With r²SCAN, we obtain for LaPd2As2 in P4/nmm a plasma energy ħω_p of 3.89 eV, an RMS Fermi velocity of 6.13 ×10⁵ m/s, a ρ·λ of 20.7 ×10⁻¹⁶ Ω m², a smallest principal plasma frequency of 2.71 eV, a largest principal plasma frequency of 4.36 eV and a figure of merit ρλ along the optimal transport axis of 16.1 ×10⁻¹⁶ Ω m².

With r²SCAN, we obtain for Sc₂Rh₂O₇ in #227 a V/N of 11 Å3/atom.

Calculations on Nb₂MnFe₃ in #194 with r²SCAN yield a (ρλ)_max (worst transport axis) of 30.1 ×10⁻¹⁶ Ω m² and a spin polarisation of the current of -12 %.

Calculations on Nd₅Fe₂B₆ in #166 with r²SCAN yield a net magnetisation without the 4f contribution of 0.00 μB per formula unit.

With r²SCAN, we obtain for Zr2TiNbN in P4/mmm a hyperbolic bandwidth of 0.00 eV and an interband ε_2 averaged over 800–2500 nm of 41.

With r²SCAN, we obtain for Y₂Sc₂Sn₂N in #139 a nearest-neighbour Sc–N distance of 2.22 Å, a nearest-neighbour Y–N distance of 2.55 Å and a nearest-neighbour Sc–Sn distance of 3.10 Å.

With r²SCAN, we obtain for Ti6BP2 in P-62m a ⟨V_Bader⟩(Ti) of 11.2 Å^3, a ⟨V_Bader⟩(B) of 15.6 Å^3 and a ⟨V_Bader⟩(P) of 21.3 Å^3.

Calculations on K2UF6 in P-62m with r²SCAN+U yield an avg. Bader charge (K) of 0.90 e, an avg. Bader charge (U) of 2.91 e and an avg. Bader charge (F) of -0.78 e.

With r²SCAN, we obtain for TlBi3V2O10 in P1 a distance to the convex hull of 6 meV per atom, a cohesive energy E_c of 4.79 eV/atom, a crystallographic density D_x of 7.00 g/cm3 and a ΔE_f with SOC of -1.770 eV/atom.

With r²SCAN+U, we obtain for BiIn₂CrO₆ in #146 a bulk modulus K of 167 GPa.

With r²SCAN, we obtain for Ti3CoRh2 in P4/mmm a net magnetic moment μ of 0.0 Bohr magnetons per atom.

With r²SCAN+rVV10, we obtain for CaSn₂Sb₂ in #63 a Fermi-level density of states of 0.32 per eV per atom.

With r²SCAN+U, we obtain for UV3O10 in P-1 an elastic stiffness C45 of 0.1 GPa, an elastic stiffness C46 of -0.4 GPa and an elastic stiffness C56 of 0.9 GPa.

Calculations on Sr₂InTcO₆ in #14 with r²SCAN yield a nearest-neighbour Tc–O distance of 1.94 Å, a nearest-neighbour In–O distance of 2.12 Å and a nearest-neighbour Sr–O distance of 2.51 Å.

Calculations on Eu(BH₄)₃ in #226 with r²SCAN yield an electron DOS mass m_de of 16 m0, a N_C (300 K) of 1.5e+21 cm⁻³, a CB1–CB2 separation within the CBM spin channel of 3.90 eV, a hole effective mass m_h* of 2.6 m0, an effective hole mass for density of states calculations of 3.8 m0 and a valence band effective density of states N_v at 300 K of 1.8e+20 cm⁻³.

With r²SCAN, we obtain for Mn₂Co₂NiPtGa₂ in #115 a lightness (L*) of 76, a CIELAB a* of -1, a yellowness (b*) of 5 and a colour coordinate C* (CIELAB) of 5.

With r²SCAN, we obtain for PuGeF₆ in #225 an energy offset ΔE to the next same-spin valence band of 0.51 eV.

With r²SCAN+rVV10, we obtain for In₂TeSe₄ in #87 an avg. Bader charge (In) of 1.14 e, an avg. Bader charge (Te) of 0.43 e and an avg. Bader charge (Se) of -0.68 e.

With r²SCAN+rVV10 shifted to the HSE06 gap, we obtain for Na2PbNpBr8 in P2/m a long-wavelength limit of the optical refractive index n_∞ of 1.95, an ion-clamped dielectric constant of 3.79, a refractive index at 589 nm of 2.03, a double refraction at long wavelengths of 0.098, a birefringence Δn at 589 nm of 0.061 and a photon energy at which the direct absorption coefficient reaches 1 μm⁻¹ of 1.79 eV.

With r²SCAN, we obtain for Mg6PdO8 in Fm-3m a ⟨V_Bader⟩(Mg) of 4.5 Å^3, a ⟨V_Bader⟩(Pd) of 10.4 Å^3 and a ⟨V_Bader⟩(O) of 14.0 Å^3.

With r²SCAN+U+rVV10, we obtain for Cs2SrMnBr6 in P-3m1 a ⟨V_Bader⟩(Cs) of 41.0 Å^3, a ⟨V_Bader⟩(Sr) of 18.8 Å^3, a ⟨V_Bader⟩(Mn) of 12.3 Å^3 and a ⟨V_Bader⟩(Br) of 40.8 Å^3.

With r²SCAN, we obtain for Nb₄CoP in #124 a Fermi-level density of states of 0.76 per eV per atom.

Calculations on La₃AgGeS₇ in #173 with r²SCAN yield an Ag 4d electron count per atom (filled states) of 9.8, a centroid of the occupied Ag 4d PDOS (E_VBM = 0) of -3.61 eV, a La 5d electron count per atom (filled states) of 1.7, a La 4f electron count per atom (filled states) of 0.2, a centroid of the occupied La 4f PDOS (E_VBM = 0) of -1.35 eV and a Ge 4s electron count per atom (filled states) of 1.2.

With r²SCAN, we obtain for Nd₂Rh₂In in #127 a shear modulus of elasticity of 29.6 GPa, a modulus of elasticity of 80.4 GPa, a Poisson's coefficient ν of 0.36, a crystallographic density D_x of 8.96 g/cm3, a B of 94.2 GPa and a universal anisotropy of 0.48.

Calculations on Ti6AlSn in P-6m2 with r²SCAN yield a volume-normalised absorption cross-section of a small spherical particle in water over 400–700 nm of 15 μm²/μm³ and a volume-normalised absorption cross-section of a small spherical particle in water over 700–1350 nm of 5.2 μm²/μm³.

With r²SCAN, we obtain for RbGd2CuS4 in Cmcm an avg. Bader charge (Rb) of 0.81 e, an avg. Bader charge (Gd) of 1.92 e, an avg. Bader charge (Cu) of 0.46 e and an avg. Bader charge (S) of -1.28 e.

Calculations on Ta₂Se₉ in #2 with r²SCAN+rVV10 yield an effective electron mass at 12° to the a direction of 0.63 m0, an effective electron mass at 12° to the b* axis of 2.3 m0 and an effective electron mass at 5° to the c direction of 5.5 m0.

With r²SCAN, we obtain for La₂Rh₄ZnGa₃ in #115 a V/N of 19 Å3/atom.

With r²SCAN+U, we obtain for BaV₂O₅ in #59 a magnitude of the V quadrupole coupling constant of 10.8 MHz and a highest nuclear quadrupole resonance frequency of vanadium of 2.19 MHz.

Calculations on NaAuTe in #194 with r²SCAN+rVV10 yield a ⟨V_Bader⟩(Na) of 9.9 Å^3, a ⟨V_Bader⟩(Au) of 30.5 Å^3 and a ⟨V_Bader⟩(Te) of 36.7 Å^3.

Calculations on Ba₂PdZn₆Ga in #166 with r²SCAN yield a real part ε_1 of the complex permittivity for 633 nm light of -6.2 and an imaginary part of the dielectric constant at a wavelength of 633 nm of 17.

Calculations on Ca₂TaWO₆ in #146 with r²SCAN+U yield a Curie-Weiss temperature θ_CW of -157 K.